We ran PBEsol on FePt$_{5}$ (P4/mmm) (120° magnetic spiral) and found that its net magnetic moment μ is 0.00 μ_B/atom.
We ran r²SCAN on LuVPO (Pmma) (+2% equibiaxial strain in (100)) and found that its net magnetic moment μ is 0.00 μ_B/atom.
When RuCu4Au4 (I4/mmm) is calculated with r²SCAN, the net magnetic moment μ is 0.17 μ_B/atom.
We ran PBEsol on Fe3Al (Fm-3m) (-2% biaxial strain in the (111) plane) and found that its net magnetic moment μ is 1.38 μ_B/atom. In the lab, unstrained Fe3Al (Fm-3m) shows a saturation moment per atom of 1.3 μB.
When Nb$_{2}$MoReSe$_{8}$ (P3m1) (fixed Nb$_{2}$MoReS$_{8}$ cell) is calculated with MS0, the net magnetic moment μ is 0.03 μ_B/atom.
When ZnMnAsO (P4/nmm) (spins parallel) is calculated with WC, the net magnetic moment μ is 1.05 μ_B/atom.
When Cs$_{2}$KMoF$_{6}$ (Fm$\bar{3}$m) is calculated with WC, the net magnetic moment μ is 0.30 μ_B/atom.
When RuFe2ZnC (P4/mmm) is calculated with PBEsol+SOC, the net magnetic moment μ is 0.77 μ_B/atom.